Calculated properties

## Pt3Ga7 (Im-3m)
r²SCAN with the coupling to phonons results
Sommerfeld coefficient γ in r2SCAN: 6.79 mJ/(mol K²)

## CoGa8Sc2 (112) surface (P4/mmm), without spin polarization
r²SCAN results
surface energy: 1.21 J/m²